Simulation summary

DFT (r2SCAN) gives the complex formed by Cd substituting for Ga and Cd substituting for Ga in wurtzite GaN an E_rel (lowest found at r = 4.5 Å, q = -2, zero at the nearest pair) of -0.28 eV.
DFT (r2SCAN) gives the (110) face of alpha-HfW₂O₈ (terminated by O (out of Hf₂W₂O₅) over O, W, O, O, 2 O, O, Hf₂W₂O₄ (out of Hf₂W₂O₅) and O) a γ_surf of 0.6 J m⁻².
r2SCAN with HSE06 band edges predicts that La substituting for Ca in beta-Ca₃Al₂N₄ (frac. coords [0.12, 0.36, 0.55], Wyckoff symbol 8f) (remark: further charges may be stable) has an unpaired-spin count for q = +1 of 0.00 and an unpaired-spin count for q = 0 of 1.
r2SCAN with HSE06 band edges predicts that La substituting for Sr in BaSr₂MgSi₂O₈ (space group No. 164) (in the growth regime where the defect forms most readily) (remark: further charges may be stable) has a formation energy (charge +1, Fermi level at VBM) of -3.93 eV.
r2SCAN+rVV10 on a learned potential's paths gives diffusion of interstitial Mg in ordered Mg₀.₂₅Cd₀.₇₅Te (space group No. 215) (ion charge: 2, path: the easiest) a migration energy ΔEm of 0.65 eV.
hybrid DFT (HSE06) predicts that the (011̄2) face of In₃CrF₆ (space group No. 148) (terminated by In over F, from the bulk band edges) has a conduction band minimum below the vacuum level of 2.8 eV.
hybrid DFT (HSE06) gives CrOCl (space group No. 59) a calculated Eg (monolayer) of 3.42 eV.
hybrid DFT (HSE06) gives F substituting for O in Ga₄SiO₈ (space group No. 12) (site multiplicity 4, Wyckoff letter i, coordinates 0.15, 0, 0.21) a (+1/0) CTL above the VBM of 4.55 eV and a donor ionization energy (+1/0) of 0.04 eV.
r2SCAN+rVV10 predicts that RhPoBr (space group C2/m) has an energy above the convex hull of 0.0 meV atom⁻¹, a cohesive energy per atom of 3.67 eV atom⁻¹, a calculated density of 8.38 g/cm^3 and an energy of formation including the spin-orbit interaction of -0.367 eV atom⁻¹.
r2SCAN with HSE06 band edges predicts that Er substituting for Hf in Hf₂N₂S (space group No. 164) (in the growth regime where the defect forms most readily) has a formation energy (charge 0, Fermi level at VBM) of 1.42 eV and a formation energy (charge -1, Fermi level at VBM) of 1.43 eV.
DFT (r2SCAN) predicts that a self-localized hole in rhombohedral BaTiO₃ has a self-trapping energy of 0.29 eV, a height of the level above the top of the valence band of 1.12 eV and a lattice distortion energy of 0.83 eV.
DFT (r2SCAN) predicts that the (100) face of Sr₂Pt₂Ge (space group No. 43) (terminated by Ge over Sr) has a work function φ of 3.1 eV.
r2SCAN with HSE06 band edges gives C substituting for Sb in MgAgSb (space group No. 120) an acceptor ionization energy (0/-1) of 0.00 eV and a (0/-1) CTL below the CBM of 0.29 eV.
DFT (r2SCAN) gives the (110) face of SrSi₆ (space group No. 63) (terminated by 2 Si over Sr) a directionally averaged tensile surface stress of -0.8 N/m.
r2SCAN+rVV10 with HSE06 band edges gives a Se-on-Zn antisite defect in Zn₃TeSe₂ (space group No. 9) (site at 0.03 0.41 0.02, multiplicity 4, Wyckoff letter a) a ZPL position for hole capture by a center of charge -1 of 1.47 eV, a structural relaxation energy after a defect of charge -1 captures a hole of 0.78 eV, a vertical emission energy for radiative hole capture by the -1 state of 0.69 eV and a free-to-bound emission linewidth at 300 K (hole capture in charge state -1) of 0.47 eV.
DFT (r2SCAN) predicts that the (101) face of Dy₂CoGa₈ (space group No. 123) (terminated by Ga over Ga and Dy) has a work function φ of 4.0 eV.